First-principles data

Task: estimate the DFT-r2SCAN result for MgHfPtZn (F-43m) ((001)-plane biaxial strain: -0.75%).
Answer: density 11.44 g/cm³, mean distance to the nearest neighbour 2.795 Å, shortest distance from Hf to its first shell of neighbours 2.795 Å, longest distance from Hf to its first shell of neighbours 2.795 Å and strain normal to the (001) plane 1.147 %

Task: estimate the DFT-r2SCAN result for Mg7ZnSn4 (P-43m).
Answer: density 3.901 g/cm³, mean distance to the nearest neighbour 2.892 Å, lattice constant a 6.712 Å and mean distance from the Sn site to its 8 nearest neighbours 2.907 Å

Q: What does DFT-HSE06 give for Al2TaNbO8 (Imm2)?
A: The density is 6.145 g/cm³, the mean distance to the nearest neighbour is 1.894 Å, the lattice constant a is 6.457 Å, the lattice constant b is 6.468 Å, the lattice constant c is 5.899 Å and the mean distance from Nb to its 6 nearest neighbours is 1.977 Å.

Q: What does DFT-r2SCAN give for Sn2CGe (Fmm2)?
A: The density is 5.304 g/cm³, the mean distance to the nearest neighbour is 2.093 Å, the lattice constant a is 3.158 Å, the lattice constant b is 13.43 Å, the lattice constant c is 9.508 Å and the mean distance from the Sn site to its first shell of neighbours is 2.252 Å.

Q: What does DFT-HSE06 give for CaNbOsGa (F-43m)?
A: The density is 9.691 g/cm³, the mean distance to the nearest neighbour is 2.796 Å, the lattice constant a is 6.458 Å and the mean distance from the Ca site to its 8 nearest neighbours is 2.796 Å.

Q: What does DFT-r2SCAN give for Ag4SiGeSe6 (Cm)?
A: The density is 5.518 g/cm³, the mean distance to the nearest neighbour is 2.415 Å, the lattice constant a is 7.402 Å, the lattice constant b is 12.21 Å, the lattice constant c is 7.404 Å and the β of the conventional cell is 115.2 °.

Task: estimate the DFT-r2SCAN result for TiNi2P2 (P-3m1).
Answer: density 5.702 g/cm³, mean distance to the nearest neighbour 2.260 Å, lattice constant a 3.630 Å, lattice constant c 5.798 Å and mean distance from the Ti site to its 12 nearest neighbours 2.757 Å

Q: What does DFT-r2SCAN give for TiPtCu (P4/nmm)?
A: The density is 11.66 g/cm³, the mean distance to the nearest neighbour is 2.584 Å, the lattice constant a is 3.280 Å, the lattice constant c is 8.111 Å and the mean distance from the Cu site to its 14 nearest neighbours is 2.829 Å.

Task: estimate the DFT-PBEsol result for CsRbBi2F8 (C2).
Answer: density 5.784 g/cm³, mean distance to the nearest neighbour 2.397 Å, lattice constant a 15.18 Å, lattice constant b 4.170 Å, lattice constant c 7.241 Å and β of the conventional cell 99.08 °

Q: What does DFT-HSE06 give for MgY2HfO6 (R-3)?
A: The density is 6.266 g/cm³, the mean distance to the nearest neighbour is 2.110 Å, the lattice constant a is 5.600 Å, the lattice constant c is 13.95 Å and the mean distance from the Y site to its 3 nearest neighbours is 2.210 Å.

Q: What does DFT-r2SCAN give for Y6CoO12 (R-3)?
A: The density is 5.239 g/cm³, the mean distance to the nearest neighbour is 2.070 Å, the lattice constant a is 9.638 Å, the lattice constant c is 9.272 Å and the mean distance from the Y site to its 7 nearest neighbours is 2.323 Å.

Q: What does r2SCAN+D3(BJ) give for CuNCO (Cmcm)?
A: The density is 3.565 g/cm³, the mean distance to the nearest neighbour is 1.386 Å, the lattice constant a is 3.931 Å, the lattice constant b is 10.00 Å, the lattice constant c is 5.004 Å and the mean distance from the Cu site to its 2 nearest neighbours is 1.933 Å.

Task: estimate the r2SCAN+D3(BJ) result for Lu2PbBr2 (R-3m).
Answer: density 7.972 g/cm³, mean distance to the nearest neighbour 2.939 Å, lattice constant a 4.207 Å, lattice constant c 29.23 Å and mean distance from the Br site to its 3 nearest neighbours 2.934 Å

Task: estimate the DFT-HSE06 result for LiAlH2 (Cmcm).
Answer: density 1.117 g/cm³, mean distance to the nearest neighbour 1.739 Å, lattice constant a 4.624 Å, lattice constant b 10.56 Å, lattice constant c 4.376 Å and mean distance from the Li site to its 6 nearest neighbours 2.297 Å

Q: What does DFT-HSE06 give for SrCa2Zr3N6 (C2/m)?
A: The density is 5.335 g/cm³, the mean distance to the nearest neighbour is 2.300 Å, the lattice constant a is 5.756 Å, the lattice constant b is 9.970 Å, the lattice constant c is 6.014 Å and the β of the conventional cell is 108.6 °.

Task: estimate the DFT-HSE06 result for CsNbO3 (P4mm).
Answer: density 5.031 g/cm³, mean distance to the nearest neighbour 2.108 Å, lattice constant a 3.811 Å, lattice constant c 6.221 Å and mean distance from the Cs site to its 8 nearest neighbours 3.098 Å